{"formula": "PbSnMo2S6", "sg": "Pc, monoclinic", "xc": "r2SCAN+rVV10", "Debye average elastic wave velocity (vm) [km/s]": 1.72, "maximum sound velocity over all directions [km/s]": 5.41, "minimum sound velocity over all directions [km/s]": 0.52, "acoustic impedance Z (polycrystal) [MRayl]": 19.8, "κ_min (Cahill, 300 K) [W/m-K]": 0.51}
{"formula": "LiMnSi2O6", "sg": "Cmc2_1, orthorhombic", "xc": "r2SCAN+U+rVV10", "theoretical density [g/cm3]": 3.28, "energy above the lowest-energy combination of other phases [meV atom⁻¹]": 48}